Simulation summary

Within PBE0-D3(BJ), the gas-phase reaction CF3 → CF2 + F is found to have an interatomic distance from carbon to the fluorine atom of the leaving ligand in the reactant of 1.313 Å, a total WMBO to the leaving ligand of 1.00, a relaxed force constant of the cleaved bond, before cleavage of 632 N/m, a Σq_Bader over the atoms of the leaving ligand, reactant state of -0.65 e and a ΔE$_{elec}$ for dissociation into unrelaxed fragments of 398 kJ mol⁻¹.